Computed values

When Al1 Ti1 (P4/mmm) is measured, the density is 3.9 g/cm³. Within PBEsol, Al1 Ti1 [P6̄m2, No. 187] is found to have a lattice constant a of 2.846 Å, a lattice constant c of 4.617 Å, a density of 3.838 g/cm³, a mean distance to the nearest neighbour of 2.833 Å, a shortest distance from Ti to its first shell of neighbours of 2.833 Å and a longest distance from Ti to its first shell of neighbours of 2.846 Å.